compound, space group, case, theory, remark, result
Hf3Zr2CN4, C2/m, "Pb substituting for Zr, 1 in 6", PBEsol, -, average DOS within approximately ±0.4 eV of the Fermi level 0.275 states/eV per atom
rhombohedral Pd₂Ni₅, R3̄m, -, r2SCAN, -, average DOS within approximately ±0.4 eV of the Fermi level 1.146 states/eV per atom; spin polarisation near the Fermi level -72.31 %; largest on-site spin moment 0.835 μB
trigonal CaIn₂Ge₂, P3̄m1, "La_Ca, substitution level 1/6", AM05, -, average DOS within approximately ±0.4 eV of the Fermi level 0.236 states/eV per atom
orthorhombic V₂IrRh₅, Amm2, -, rVV10, -, average DOS within approximately ±0.4 eV of the Fermi level 0.717 states/eV per atom
LaAu5Ga2Sn, P4/mmm, -, HSE06, -, average DOS within approximately ±0.4 eV of the Fermi level 0.337 states/eV per atom
LiGa23Ge3, C2, -, BEEF-vdW, -, average DOS within approximately ±0.4 eV of the Fermi level 0.395 states/eV per atom
Ba3Hf2VO9, P-3m1, "neutral V interstitial, 30-atom cell", SOGGA, doubtful, average DOS within approximately ±0.4 eV of the Fermi level 0.239 states/eV per atom
SnSi3, Pm, "Bi substituting for Sn (site 3 of 3), 1 in 6", r2SCAN, -, average DOS within approximately ±0.4 eV of the Fermi level 0.190 states/eV per atom
rhombohedral YbCo₃, R3̄m, "Ru_Co (site 2 of 3), dopant: Ru, 11.1%", EV93, 4f moments left out, average DOS within approximately ±0.4 eV of the Fermi level 1.076 states/eV per atom; spin polarisation near the Fermi level -60.75 %; net magnetic moment of the simulation cell (spin only) 12.39 μB; largest on-site spin moment 1.765 μB
cubic RuO₂, Pa3̄, "Cr_Ru, substitution level 1/8", r2SCAN, doubtful, average DOS within approximately ±0.4 eV of the Fermi level 0.449 states/eV per atom; net magnetic moment of the simulation cell (spin only) 2.987 μB
orthorhombic MnCoAl₁₂, Amm2, "V_Al⁰ (next to 10 Al and 1 Mn), cell size N_atoms = 42", LDA, -, average DOS within approximately ±0.4 eV of the Fermi level 0.329 states/eV per atom
La5InTe4, I4/m, -, PBEsol, -, average DOS within approximately ±0.4 eV of the Fermi level 0.563 states/eV per atom
SnSi7, P21/m, -, r2SCAN, -, average DOS within approximately ±0.4 eV of the Fermi level 0.110 states/eV per atom
hexagonal Nb₄B₂SnGe, P6̄m2, "Oᵢ⁰, cell size N_atoms = 32", HSE06, -, average DOS within approximately ±0.4 eV of the Fermi level 0.356 states/eV per atom
tetragonal HfCrN, P4/nmm, -, LDA, -, average DOS within approximately ±0.4 eV of the Fermi level 0.515 states/eV per atom
monoclinic W₅Si₃, C2/c, -, AM05, -, average DOS within approximately ±0.4 eV of the Fermi level 0.594 states/eV per atom
rhombohedral La₂Sc, R32, "Sr_La (next to 6 La and 6 Sc), substitution level 1/16", HISS, -, average DOS within approximately ±0.4 eV of the Fermi level 1.248 states/eV per atom
trigonal MgCuAs, P3m1, "V_As⁰ (next to 6 Cu and 1 Mg), cell size N_atoms = 54", LDA, "doubtful: the average over energy may be far from the value at the Fermi level itself, and can even change the other way", average DOS within approximately ±0.4 eV of the Fermi level 0.146 states/eV per atom
cubic CaAuCu₄, F4̄3m, -, OFR2, -, average DOS within approximately ±0.4 eV of the Fermi level 0.409 states/eV per atom
tetragonal CoSn₂, I4/mcm, -, r²SCAN+rVV10, -, average DOS within approximately ±0.4 eV of the Fermi level 0.474 states/eV per atom
AlB2-type ZrB₂, P6/mmm, -, SCAN, -, average DOS within approximately ±0.4 eV of the Fermi level 0.101 states/eV per atom
monoclinic TaW₃S₅Te₃, Pm, "Se_S (site 2 of 5), substitution level 1/10", optB88-vdW, -, average DOS within approximately ±0.4 eV of the Fermi level 0.325 states/eV per atom
Ta3W2Mo4, P-3m1, "neutral Mo vacancy (next to 1 Mo, 4 Ta and 3 W), 36-atom cell", optB88-vdW, -, average DOS within approximately ±0.4 eV of the Fermi level 0.584 states/eV per atom
orthorhombic Pt₂PdGe, Fmmm, "Sn_Ge, substitution level 1/8", r2SCAN, -, average DOS within approximately ±0.4 eV of the Fermi level 0.317 states/eV per atom